Computed values

crystal & space group & functional & remark & ΔEf [eV/atom] \\
\hline
RbKLaYO4 & P2/m & WC & - & -2.9 \\
InGaO2 & P3m1 & rVV10 & - & -1.3 \\
AuAgIr2Y4C2 & I4/mmm & MACE-MPA-0 (machine-learned potential) & - & -0.6 \\
KRb3I8 & Cm & PET-OMAD-S (machine-learned potential) & - & -1.2 \\
Li8Po3Te & Pm-3m & r2SCAN+rVV10 & - & -1.1 \\
Mn2ZrB4 & Imm2 & MACE-MPA-0 (machine-learned potential) & doubtful: it relaxed to a cell whose proportions differ from the given one's by over 8% & -0.5 \\
TaTiGe & I4/mmm & optB86b-vdW & doubtful: it includes the strain energy of another functional's geometry & -0.5 \\
Cd4SSe2Te & P-4m2 & WC & - & -0.5 \\